DFT results

NaLiMgGe (sodium lithium magnesium germanide) (F-43m, cubic) / r2SCAN shifted to the HSE06 gap / long-wavelength index of refraction: 3.82 / clamped-ion dielectric permittivity ε(∞): 14.6 / index of refraction at 589 nm: 5.27 / direct absorption edge (α = 1 μm⁻¹): 1.12 eV / theoretical E_onset − Eg: 0.84 eV / direct absorption edge (α = 10 μm⁻¹): 1.81 eV
La-Ir-Ga compound LaIr3Ga4 (P4/mmm, tetragonal) / r2SCAN / electron occupation of the 4s subshell per gallium atom: 1.1 / normalized first moment of the occupied Ga 4s projected density of states about EF: -7.03 eV / electron occupation of the 4p subshell per gallium atom: 2.0 / normalized first moment of the occupied Ga 4p projected density of states about EF: -3.92 eV
Zr-Ag-Al compound Zr12AgAl3 (P4/mmm, tetragonal) / r2SCAN / unscreened free-carrier plasma energy ħω_p: 3.02 eV / ħω of the lowest plasmon: 15.90 eV / negative of the ratio of the real to the imaginary part of the permittivity at 633 nm: 0.18 / solar absorptance of an opaque sample: 37 % / visible light transmittance of a 10 nm film: 21 % / hyperbolic window width: 0.00 eV
La-Sc-In compound LaScIn2 (P4/mmm, tetragonal) / r2SCAN / hyperbolic window width: 0.00 eV / ⟨ε2^inter⟩ (800–2500 nm): 35
Ca2MnGeO6 (P2_1/c, monoclinic) / r2SCAN+U / theoretical energy gap: 1.6 eV
Li4Fe2Ti3V3O16 (P1, triclinic) / r2SCAN+U / Bader partial charge averaged over Li sites: 0.89 e / Bader partial charge averaged over Fe sites: 1.94 e / Bader partial charge averaged over Ti sites: 2.35 e / Bader partial charge averaged over V sites: 2.03 e / Bader partial charge averaged over O sites: -1.29 e
Na2CdAcF8 (sodium cadmium actinium fluoride) (Pmmm, orthorhombic) / HSE06 / maximum magnitude of the atomic-sphere moment μ(F): 0.48 μB
AuI (gold iodide) (Cmme, orthorhombic) / r2SCAN+rVV10 / average Bader volume of Au: 24.0 Å3 / average Bader volume of I: 40.3 Å3
Ti2TaNb5 (I4/mmm) / r2SCAN / resistivity × MFP, worst axis: 8.64 ×10⁻¹⁶ Ω m²
Sr2IrCuC (strontium iridium copper carbide) (P4/mmm, tetragonal) / r2SCAN / optical dielectric constant (real part, 633 nm): -0.64 / imaginary relative permittivity (2nk) at 633 nm: 14
BaYF5 (P4/mmm) / r2SCAN + SOC / ΔSO: 0.15 eV / hole-band spin splitting: 0.00 meV / linear-in-k valence-band spin-splitting parameter: 0.00 eV Å / spin-orbit-induced spin splitting in the conduction band: 0.00 meV / conduction-band spin-splitting coefficient α: 0.00 eV Å
GaAl3N4 (gallium aluminum nitride) (Cm, monoclinic) / r2SCAN / bulk modulus: 208 GPa
Y2Ir9B6 (yttrium iridium boride) (P6/mmm, hexagonal) / r2SCAN / CIELAB lightness L*: 70 / redness (a*): 1 / CIELAB yellow-blue coordinate b*: -3 / chroma (C*ab): 3
Zr-Ag-Au compound Zr6AgAu (Pm-3, cubic) / r2SCAN / reflectance dip wavelength: 450 nm / reflectance at the dip: 58 %
EuRuOsP2 (europium ruthenium osmium phosphide) (I-4m2, tetragonal) / r2SCAN / resistivity × MFP, worst axis: 19.1 ×10⁻¹⁶ Ω m² / spin polarisation of the current: -15 %
NaLiScF5 (sodium lithium scandium fluoride) (C2/c, monoclinic) / r2SCAN + SOC / hole-band spin splitting: 0.00 meV / linear-in-k valence-band spin-splitting parameter: 0.00 eV Å / spin-orbit-induced spin splitting in the conduction band: 0.00 meV / conduction-band spin-splitting coefficient α: 0.00 eV Å
Ta2Rh6B (tantalum rhodium boride) (Fm-3m, cubic) / r2SCAN / total DOS at the Fermi energy calculated with SOC: 0.54 per eV per atom / binding energy per atom relative to free atoms (SOC included): 6.49 eV per atom
YbFe6Ge6 (P6/mmm) / r2SCAN / single-crystal elastic constant C11: 237 GPa / single-crystal elastic constant C12: 68.7 GPa / single-crystal elastic constant C13: 54.6 GPa / single-crystal elastic constant C33: 322 GPa / single-crystal elastic constant C44: 67.8 GPa
Sc2SbSe (Pnma, orthorhombic) / r2SCAN / reflectance dip wavelength: 700 nm / reflectance at the dip: 31 %
Sc4GeTe2S (P2/m, monoclinic) / r2SCAN / single-crystal elastic constant C44: 62.1 GPa / single-crystal elastic constant C55: 60.9 GPa / single-crystal elastic constant C66: 52.4 GPa / single-crystal elastic constant C15: -16.0 GPa / single-crystal elastic constant C25: 16.6 GPa / single-crystal elastic constant C35: 0.5 GPa
Hf-Ni-Rh compound HfNiRh2 (P4/mmm, tetragonal) / r2SCAN / Bader partial charge averaged over Hf sites: 1.74 e / Bader partial charge averaged over Ni sites: -0.21 e / Bader partial charge averaged over Rh sites: -0.76 e
MgVF5 (magnesium vanadium fluoride) (C2/c, monoclinic) / r2SCAN+U (remark: elastically unstable) / single-crystal elastic constant C44: -24.6 GPa / single-crystal elastic constant C55: 69.0 GPa / single-crystal elastic constant C66: 8.1 GPa / single-crystal elastic constant C15: 66.2 GPa / single-crystal elastic constant C25: -24.3 GPa / single-crystal elastic constant C35: -11.1 GPa
La4SnCBi (Cmcm, orthorhombic) / r2SCAN / normalized first moment of the occupied Sn 5p projected density of states about EF: -1.61 eV / electron occupation of the 2p subshell per carbon atom: 3.0 / normalized first moment of the occupied C 2p projected density of states about EF: -2.07 eV / electron occupation of the 6s subshell per bismuth atom: 1.6 / normalized first moment of the occupied Bi 6s projected density of states about EF: -10.98 eV / electron occupation of the 6p subshell per bismuth atom: 3.8
CrGe2F6 (C2/c, monoclinic) / r2SCAN+U+rVV10 shifted to the HSE06 gap / long-wavelength index of refraction: 1.59 / clamped-ion dielectric permittivity ε(∞): 2.53 / index of refraction at 589 nm: 1.61 / double refraction at long wavelengths: 0.021 / refractive-index anisotropy at 589 nm: 0.022 / Abbe value: 37